DFT results

We ran HSE06 on a Si dangling bond (backed by three Si, a model of the Pb1 centre) near the interface of SiO2 on Si(001) (0.6 Å into the Si from interface 2, total charge +1, reaction: Si-H → bare Si + H in a nearby bond) (remark: one path at one site in one model; this method missed its lab check) and found that its reverse reaction barrier is 0.68 eV. When the etch step *TiF2 + HCl(g) → *TiF2-Cl + H (on 1 F) (HCl splitting its H-Cl bond) on fluorinated anatase TiO2(101), with 5.2 terminal F and 5.2 bridging F per nm² (1.16 nm² cell) is calculated with HSE06-D3(BJ)//r2SCAN+rVV10 (remark: not checked against measurements; other bonds change too; the product isn't quite the equation's), the reverse barrier height is 0.97 eV. When the etch step (*O)3Si(CH3) + HF(g) + NH3(g) → (*O)3SiF + CH4(g) + NH3(g) (HF replacing CH3, with NH3 as the proton's relay) on a-SiO2 with 4.1 Si-CH3 groups/nm² (at the silicon atom originally bound to oxygen at 1.61, 1.64 and 1.66 Å and to carbon at 1.84 Å, with the 1.84 Å bond being cleaved, 1.45 nm² slab model) is calculated with HSE06-D3(BJ)//r2SCAN+rVV10 (remark: r2SCAN+rVV10 missed its lab check on barriers; a higher saddle may lie on the way; may include the release of crowding strain; one patch of a glass that a learned potential made; one site of one small amorphous model; the saddle covers only a later part of the step; the saddle covers only part of the step), the Ea,rev (from adsorbed products) is 2.63 eV. When an O vacancy near the interface of amorphous Al2O3 on bixbyite In2O3(001) (1.2 Å into the amorphous Al2O3 from interface 1, total charge +2, reaction: H in the O vacancy + H on a nearby anion → the vacancy + H2) is calculated with HSE06 (remark: one path at one site in one model; not checked against measurements), the reverse reaction barrier is 0.44 eV. When an N dangling bond (backed by two Si) near the interface of Si3N4 on Si(001) (3.1 Å into the amorphous Si3N4 from interface 1, total charge 0, reaction: N• + H2 → N-H + H) is calculated with LC-ωPBE (remark: one path at one site in one model; the products have a lower arrangement; not checked against measurements), the reverse reaction barrier is 0.80 eV. When the reaction Ga (adatom) + Si (top layer) → Ga (top layer) + Si (adatom) (an adatom's exchange into the top layer) on biaxially strained (+3.0%) clean Si(001)-(2×1) (2.51 nm² surface cell) is calculated with rev-vdW-DF2//r2SCAN+rVV10 (remark: not checked against measurements; a bare dimer is flat rather than buckled in some state; its electronic state is in doubt; on this stretched face a flat dimer may be lower), the activation energy of the reverse reaction is 1.20 eV. When the reaction SiH3* + H* → SiH2* + H2(g) (elimination from an adsorbed fragment; the group's H leaves with the other site's H) at two bonded surface atoms (Ge-SiH3 and Ge-H) on Si(110) surface with all other surface sites capped by H (1.25 nm² surface cell) is calculated with HSE06-D3(BJ)//r2SCAN+rVV10 (remark: not checked against measurements; may be too high, as the path was followed without spin; the path's product lies well above the lowest), the Ea,rev (from adsorbed products) is 0.29 eV. When the reaction AsH3(g) → AsH2* + H* (dissociative adsorption) at two neighbouring rebonded atoms at a step's foot (bare Si and bare Si) on clean Si(001)-2×1 with rebonded SB steps (4.73 nm² cell) is calculated with HSE06-D3(BJ)//r2SCAN+rVV10 (remark: r2SCAN+rVV10 missed its lab check on barriers; a structure isn't fully relaxed; the steps were kept buckled, though a level form with spins is lower in some methods), the activation energy of the reverse reaction is 2.30 eV. When the etch step CCl4(g) → CCl3 (near the surface, with no covalent bond to it) + Cl (on 2 Hf), where the CCl3 is held as a cation (CCl4 breaking its C-Cl bond) on bare (001) surface of monoclinic HfO2 (1.06 nm² surface cell) is calculated with rev-vdW-DF2//r2SCAN+rVV10 (remark: not checked against measurements; the product is barely a minimum; the surface is metastable, as it has a lower form), the activation energy of the reverse reaction is 0.00 eV. When model 2 of the a-SiO2/a-InGaZnO4 interface with a nearby oxygen vacancy (5.3 Å into the amorphous SiO2 from interface 2, total charge +1, reaction: among the atoms of Si-H-Si, a step that breaks O-Si and Si-H and forms Si-Si and O-H) is calculated with HSE06 (remark: one path at one site in one model; a more direct path may be much lower; an end point may not be fully relaxed; may include a change elsewhere in the stack; more than one step, with one saddle converged; the products have a lower arrangement; not checked against measurements), the reverse reaction barrier is 1.45 eV. When a •N=Si2 center near the Si3N4 interface with polar GaN surfaces (5.5 Å into the amorphous Si3N4 from interface 1, the Ga face, (0001), of GaN against Si3N4, total charge 0, reaction: N• + H2 → N-H + H) is calculated with LC-ωPBE (remark: one path at one site in one model; an end point may not be fully relaxed; more than one step, with one saddle converged; the path dips below its end; not checked against measurements), the reverse reaction barrier is 1.25 eV. When the reaction O-H* + O-Hf(NMe2)3* → (O)2Hf(NMe2)2* + HNMe2 (later ligand exchange; following O-H* + Hf(NMe2)4 → O-Hf(NMe2)3* + HNMe2; the grafted Hf is bonded to one O and one OH of the surface) on a-InGaZnO4 surface, OH coverage 6.9 nm⁻² (1.16 nm² surface cell) is calculated with HSE06-D3(BJ)//r2SCAN+rVV10 (remark: r2SCAN+rVV10 missed its lab check on barriers; a lower path may exist; may be largely strain; one patch of a glass that a learned potential made; other bonds change too), the Ea,rev (from adsorbed products) is 0.91 eV and the max(Ej − Ei) over all states i and later states j of the reaction path, including the desorbed state is 0.94 eV. When a Ga dangling bond (backed by three N) near the interface of SiO2 on the polar faces of Al0.25Ga0.75N (0.6 Å into the Al0.25Ga0.75N from interface 1, the metal face, (0001), of Al0.25Ga0.75N against SiO2, total charge +1, reaction: Ga-H + H on an anion → bare Ga + H2) is calculated with HSE06 (remark: one path at one site in one model; not checked against measurements), the reverse reaction barrier is 0.11 eV. When the etch step *Ga + *OH + HF(g) → *Ga-F + H2O(g) (HF turning OH into H2O) on GaN(0001) with OH (θ = 0.75) and H2O (θ = 0.25) coadsorbed on separate surface Ga atoms (1.05 nm² surface cell) is calculated with r2SCAN+rVV10 (remark: not checked against measurements; a higher saddle may lie on the way; the polar slab has an unscreened field; the saddle covers only a later part of the step; the saddle covers only part of the step; the surface is metastable, as it has a lower form), the reverse activation barrier relative to the adsorbed products is 0.14 eV. We ran HSE06 on oxygen atom at a regular site near the amorphous HfO2/amorphous In2O3 interface (4.2 Å into the amorphous In2O3 from interface 2, total charge +1, reaction: O-H → H on another O, sought towards the channel's middle) (remark: one path at one site in one model; an end point may not be fully relaxed; may include a change elsewhere in the stack; not checked against measurements) and found that its reverse reaction barrier is 0.50 eV. When the reaction WF6 → WF5* + F* (dissociative adsorption) on Mo(110), with half a layer of O in threefold hollows (2×1) (1.12 nm² cell) is calculated with r2SCAN+rVV10 (remark: this method missed its lab check on barriers; a structure isn't fully relaxed; other bonds change too), the activation energy of the reverse reaction is 0.99 eV. We ran HSE06 on oxygen vacancy near the a-Al2O3/a-InGaZnO4 interface (0.4 Å into the amorphous Al2O3 from interface 2, total charge +1, reaction: H in the O vacancy → the vacancy + H on a nearby anion) (remark: one path at one site in one model; the products have a lower arrangement; not checked against measurements) and found that its reverse reaction barrier is 0.60 eV and its energy difference between final and initial states, E_f − Ei is 0.93 eV. When the etch step (*C)2SiH2 + H(g) → (*C)SiH3 + *C• (H• breaking the Si-C back bond, from the Si side; once the site has reacted with 1 H2) on (0001)-oriented 4H-SiC in which every outermost silicon atom carries one hydrogen atom (0.98 nm² surface cell) is calculated with rev-vdW-DF2//r2SCAN+rVV10 (remark: r2SCAN+rVV10 missed its lab check on barriers; a lower path may exist; on the hexagonally stacked one of this polytype's two terraces; other bonds change too; semilocal DFT tends to lower or remove radicals' barriers), the reverse barrier height is 0.35 eV. When a Si DB (Si_3 back-bonded) near SiO2/Si0.75Ge0.25(001), with Si0.75Ge0.25 strained to Si (0.8 Å into the Si0.75Ge0.25 from interface 2, total charge 0, reaction: Si• + H2O → Si-OH + H) is calculated with r2SCAN (remark: one path at one site in one model; the bonds that change differ from those named; the released atom ends up bonded, not free; not checked against measurements), the reverse reaction barrier is 0.95 eV. We ran RPBE on a Ga dangling bond (backed by two As and one O) near the interface of Al2O3 on cation-terminated In0.5Ga0.5As(001) (0.5 Å into the In0.5Ga0.5As from interface 1, the upper cation-terminated (001) face of In0.5Ga0.5As against Al2O3, total charge 0, reaction: Ga-H → bare Ga + H in a nearby bond) (remark: one path at one site in one model; the bonds that change differ from those named; the products have a lower arrangement; not checked against measurements) and found that its reverse reaction barrier is 0.37 eV and its energy difference between final and initial states, E_f − Ei is 1.16 eV. We ran ωB97M-V//r2SCAN+rVV10 on the etch step *OH + *OH → *O + H2O(g) (H2O forming from OH and a neighbouring OH; once the site has reacted with 2 HBr) on bare tetragonal SrTiO3(001), SrO-ended (1.21 nm² cell) (remark: not checked against measurements; a higher saddle may lie on the way; the initial surface may have a lower form; the product is barely a minimum; the saddle covers only a later part of the step; the saddle covers only part of the step) and found that its reverse activation barrier relative to the adsorbed products is 0.05 eV. When the ligand transfer O* + Hhfac → O-H* + hfac*, which hands hfac to a top Zn atom (originally bonded to 3 O) on pristine wurtzite ZnO(10-10) (1.34 nm² surface cell) is calculated with r2SCAN+rVV10 (remark: not checked against measurements; a higher saddle may lie on the way; a lower path may exist; the saddle covers only a later part of the step; the saddle covers only part of the step; the saddle may be that of another motion), the activation energy of the reverse reaction is 0.23 eV. We ran HISS on oxygen vacancy near the a-HfO2/a-InGaZnO4 interface (5.7 Å into the amorphous HfO2 from interface 1, total charge +2, reaction: H in the O vacancy + H on a nearby anion → the vacancy + H2) (remark: one path at one site in one model; the products have a lower arrangement; not checked against measurements) and found that its reverse reaction barrier is 0.29 eV. When the reaction H* + H* → H2(g) (recombinative desorption) at two neighbouring top atoms (C-H and C-H) on H-covered diamond(111) (0.88 nm² supercell) is calculated with HSE06-D3(BJ)//r2SCAN+rVV10 (remark: r2SCAN+rVV10 missed its lab check on barriers; a spin crossing wasn't calculated; a structure isn't fully relaxed), the activation barrier for the reverse reaction, starting from the adsorbed products is 0.18 eV.